Simulation summary

Calculations on stannite Ag2CdGeSe4 [I-42m, no. 121] with HSE yield a Young's modulus E of 43.4 GPa, a shear elastic modulus of 16 GPa, a bulk modulus of 50 GPa and an AU of 0.75.